Computed values

Ga3B2P3Sb2 (space group R3m), (11-20) surface, 7.5 Å film; r2SCAN+SOC; electron affinity χ 4.22 eV
monoclinic Cu₅Au₂Pd₄(100) surface (space group C2/m), 12.8 Å film; OFR2; computed band gap Eg 0.00 eV
RbK2PtO4 (space group I-4m2), (100) surface, 12.7 Å film; HSE06 hybrid DFT; work function Φ 4.85 eV
β-GaNaO₂(010) surface, 7.2 Å film; HSE06 hybrid DFT; electron affinity χ 2.74 eV